At the r2SCAN with hybrid band edges level, amorphous Ta₀.₆Zr₀.₄O₂.₃/4H-SiC (remark: a learned potential made the glass; this method failed a lab check: barrier for electrons) shows a conduction-band offset (Ta₀.₆Zr₀.₄O₂.₃ minus 4H-SiC) of 0.312 eV.
At the DFT (r2SCAN) level, C in place of Si at the interface of NiSi(100) on Si(111) (1.3×10¹⁴ per cm²) (remark: another sort of site lies lower; an idealized interface; this method failed its lab check) shows a barrier height for electrons (Φ_B,n) of 0.37 eV and a Schottky barrier height to p-type material, φ_Bp of 0.40 eV.
At the r2SCAN with HSE06 band edges level, the Rh₃Se₈/Ge(111) interface (remark: this method failed its lab check) shows a φ_Bn of 0.27 eV and a φ_Bp of 0.38 eV.
According to r2SCAN with HSE06 band edges, Ti5Si3 on O-terminated diamond(001) (remark: this method failed its lab check) has a φ_Bn of 3.22 eV and a φ_Bp of 2.07 eV.
At the r2SCAN+rVV10 with HSE06 band edges level, the ZrC(100)/rhombohedral BaTiO₃(112̄0) contact (remark: this method failed a lab check: a barrier's change between two metals on one substrate) shows a φ_Bn of 0.23 eV and a φ_Bp of 3.43 eV.
At the r2SCAN+rVV10 with HSE06 band edges level, Ir(001) on Sc2Si2O7(110) (thortveitite structure) shows a φ_Bn of 2.46 eV.
At the r2SCAN+rVV10 with HSE06 band edges level, the Ti₅Si₄(001)/TeO₂(101) contact (remark: this method failed a lab check: a barrier's change between two metals on one substrate) shows a φ_Bn of 1.53 eV and a φ_Bp of 2.59 eV.
According to r2SCAN with HSE06 band edges, the Zr₃In/β-Ga₂O₃(100) interface (remark: this method failed its lab check) has a φ_Bn of 0.06 eV and a φ_Bp of 4.12 eV.
At the r2SCAN with hybrid band edges level, amorphous Sr₀.₆La₀.₄O₁.₂/InGaAs₂ (remark: a learned potential made the glass; this method failed its lab check) shows a conduction-band offset (Sr₀.₆La₀.₄O₁.₂ minus InGaAs₂) of 2.131 eV and a valence-band offset (InGaAs₂ minus Sr₀.₆La₀.₄O₁.₂) of 1.80 eV.
At the r2SCAN with HSE06 band edges level, the Cr/O-terminated diamond(100) interface (remark: this method failed its lab check) shows a φ_Bn of 2.79 eV and a φ_Bp of 2.51 eV.
According to r2SCAN+rVV10 with HSE06 band edges, the Pd₃Sn(100)/As₂Te₃(100) contact (remark: this method failed a lab check: a barrier's change between two metals on one substrate) has a φ_Bn of 0.59 eV and a φ_Bp of 0.07 eV.
At the r2SCAN with HSE06 band edges level, the Na/InGaAs₂(110) interface (remark: this method failed a lab check: a barrier's change between two contacts on one III–V crystal; this method failed a lab check: a barrier's change between two nitrides or other such compounds on Si or Ge) shows a φ_Bn of -0.34 eV and a φ_Bp of 0.85 eV.